* Ir(111), with a quarter layer of O in fcc hollows (2×2), reaction Ru(EtCp)2 → C14H17Ru* + H* (dissociative adsorption), 1.02 nm² cell: transition-state theory on rev-vdW-DF2//r²SCAN+rVV10 (remark: r2SCAN+rVV10 missed its lab check on barriers; a higher saddle may lie on the way) log10 of the rate constant of crossing the barrier in s⁻¹ (from the adsorbed state, 100 °C) 0.3, log10 of the rate constant of crossing the barrier in s⁻¹ (from the adsorbed state, 200 °C) 2.9, log10 of the rate constant of crossing the barrier in s⁻¹ (from the adsorbed state, 300 °C) 4.5, log10 of the rate constant of crossing the barrier in s⁻¹ (from the adsorbed state, 400 °C) 5.7
* reaction 2 Ni(iPr-dad)2(g) + 1/2 Si2Cl6(g) → Ni2Si(s) + 4 CH3CHCH2(g) + 4 CH3CN(g) + 4 C2H2(g) + 4 HCN(g) + 13/2 H2(g) + 3 HCl(g), iPr-dad: 1,4-diisopropyl-1,4-diazabutadiene: rev-vdW-DF2 (remark: this method missed its lab check, putting depositions too far uphill) electronic reaction energy 24.85 eV, reaction free energy with each gas at 1 bar (200 °C) 4.33 eV, reaction free energy with each gas at 1 bar (300 °C) 0.69 eV, reaction free energy with each gas at 1 bar (400 °C) -2.95 eV
* the gas-phase oxygen transfer VOCl3 + CO → VCl3 + CO2: ωB97X-D3(BJ) C-O distance (new bond in the second product) 1.16 Å, C-O Mayer bond order (new bond in the second product) 2.11, Hirshfeld charge on the C in the second product 0.35 e
* Si(001)-2x1:Cl, reaction AsH3(g) + Cl* → AsH2* + HCl(g) (exchange with a surface group; the two bonds swap partners) at a surface Ge atom next to Ge, 2.36 nm² cell: r²SCAN+rVV10 (remark: not checked against measurements; includes a rearrangement after desorption) desorption energy of the gaseous product -0.17 eV
* ZrO2(-111) (monoclinic, fluorinated surface, 18.0 F/nm²), reaction Zr* + 4 F* + 2 HCl(g) → Zr vacancy + ZrF2Cl2(g) + 2 HF(g) at a top Zr atom (originally bonded to already come out onto the surface, 6.4 Å from its site, and has 6 F), in a rebuilt form of the surface, 1.33 nm² cell: ωB97M-V//r²SCAN+rVV10 (remark: r2SCAN+rVV10 missed its lab check on which materials etch; the surface has many rebuilt forms, and lower ones may exist; the surface is metastable, as it has a lower form) overall reaction energy per atom removed 2.97 eV
* wurtzite-type AlN with calcium substituted on 12.5% and titanium on 12.5% of the cation sites, stress-free, one quasi-random Al36Ca6Ti6N48 cell, single domain: r²SCAN+rVV10 clamped-ion piezoelectric constant e33 -0.53 C/m², internal-strain part of the piezoelectric constant e33 2.21 C/m², clamped-ion elastic constant C33 399 GPa
* WCl6 adsorbed on the clean Si-Co-Si-terminated CoSi2(111) surface, coverage 0.91 per nm², intact: rev-vdW-DF2 (remark: not checked against measurements; at best metastable, as a reacted form is lower in r2SCAN+rVV10) adsorption energy (negative if bound) -1.41 eV
* aqueous oxidation of the Si-Ge bond of SiH-Ge at a corner of a ten-atom cage cut from silicon and capped with H, as on a (111) face, with Si elsewhere (a cluster model of SiGe) by H2O2, 3 further explicit waters, etchant at 1 mol/L, an alternative to the lowest path found, one-step oxidation: ωB97M-V/SMD//B3LYP-D4 (remark: this method missed its lab check; ωB97M-V's barriers for Ge and SiGe are far above those from measured etch rates) Gibbs energy barrier at 25 °C (largest rise from the reactants or any minimum reached first) 140.1 kJ/mol
* wurtzite-type AlN with calcium substituted on 12.5% and hafnium on 12.5% of the cation sites, stress-free, one quasi-random Al36Ca6Hf6N48 cell: r²SCAN+rVV10 volume per cation site 23.31 Å³, c/a ratio 1.558, mean internal parameter u 0.3896
* amorphous Si3N4, surface groups: 4.3 NH2/nm² + 4.3 NH/nm², reaction N-H* + MoO2Cl2 → N-MoO2Cl* + HCl at a full inhibitor layer of CF3C2H4SH (bound by CF3C2H4SH + NH2* → C3H4SF3* + NH3; 3.4 per nm²), 1.16 nm² cell: optB88-vdW//r²SCAN+rVV10 (remark: not checked against measurements; an unconfirmed saddle; its edge-sharing tetrahedra may be unusually reactive; one patch of a glass that a learned potential made; the slab has a lower form) transition-state energy (relative to the separated reactants) 0.87 eV, activation barrier (from the adsorbed state) 1.52 eV
* InGaZnO4 (space group P2/m), Al on Zn's site next to a vacancy of In, with its cations ordered, in its lowest form at each charge: DD-r²SCAN (remark: the supercell may bias an open shell's anisotropy; not checked against measurements) slope of the formation energy with tensile biaxial strain in the (001) plane (charge -1, Fermi level at the valence band top) 100 meV/%, slope of the formation energy with tensile strain under uniaxial stress along [100] (charge -1, Fermi level at the valence band top) 59 meV/%
* CH3C adsorbed on Mo(111), 1.2 nm² cell: rev-vdW-DF2 mean formation energy per adsorbate (0.8 per nm², against CH4(g) and H2(g)) 1.10 eV, mean formation energy per adsorbate (1.7 per nm², against CH4(g) and H2(g)) 0.94 eV, mean formation energy per adsorbate (3.3 per nm², against CH4(g) and H2(g)) 0.93 eV, mean formation energy per adsorbate (4.2 per nm², against CH4(g) and H2(g)) 0.93 eV, mean formation energy per adsorbate (5.8 per nm², against CH4(g) and H2(g)) 0.95 eV, mean formation energy per adsorbate (6.7 per nm², against CH4(g) and H2(g)) 1.13 eV
* gaseous Al(NH2)2, name: diamidoaluminium: ωB97M-V//ωB97X-D3(BJ) root-mean-square radius of the orbital emptied by vertical ionization 1.7 Å
* (La, Ge)-codoped Hf0.5Zr0.5O2 in the antipolar Pbca structure (6.25% and 3.12% cation substitution, respectively, with compensating vacancies at 1.56% of O sites), stress-free, one quasi-random Zr15Hf14La2GeO63 cell: HSE06 on r²SCAN+rVV10 geometries (remark: not checked against measurements) energy relative to the polar Pca21 phase 3.7 meV per formula unit
* hydroxylated m-ZrO2(-111), bridging OH coverage 4.5 nm⁻², reaction O-H* + MoCl5 → O-MoCl4* + HCl at a full inhibitor layer of acetic acid (bound by AcOH + OH* → C2H3O2* + H2O; 4.5 per nm²), less one molecule per cell,, 1.33 nm² cell, gas at 10 Pa: transition-state theory on HSE06-D3(BJ)//r²SCAN+rVV10 (remark: not checked against measurements; an unconfirmed saddle; with estimated vibrations) Arrhenius activation energy of the reaction from the adsorbed state (400 °C) 0.57 eV, log10 of the rate constant of the reaction from the adsorbed state in s⁻¹ (400 °C) 9.3, log10 of the reverse rate constant in s⁻¹ (400 °C) 4.5, log10 of the reaction probability per collision (400 °C) -0.5
* amorphous In-Ga-Zn oxide (In:Ga:Zn = 1:4:1), O atom (bonded to 2 In and 1 Ga; 2.87 Å from the defect) at interstitial H (charge -1; as a hydroxyl; nearest metals Ga at 2.6 Å, In at 2.7 Å, In at 2.8 Å, In at 2.9 Å and Zn at 2.9 Å): LAK on r²SCAN geometries (remark: such values missed their lab check; a learned potential made the glass; metals trap two of the electrons, and in HSE06 such forms are almost never as stable as charge +1; includes a lasting rearrangement of the glass) quadrupole coupling C_Q of ¹⁷O 4.44 MHz